Compound	Symmetry	Case	Method	Result	expt.
Ga3PAs2	Imm2	-	DFT (PBEsol)	atomic volume 22 A^3/atom	-
NiCo2Ge2	P3m1	(11-20) surface, 5.7 Å film	DFT-LDA	vacuum work function 5.1 eV	-
Pt4Se7Te	Cm	-	PBE+D3(BJ)	average DOS within approximately ±0.4 eV of the Fermi level 0.277 states/eV per atom	-
magnesium oxide (MgO)	-	(110) slab, 7.5 Å thick layer	PBE0@PBE	ionization potential (IP) 6.4 eV	MgO (Fm-3m): ionisation energy 9.1 eV (UPS)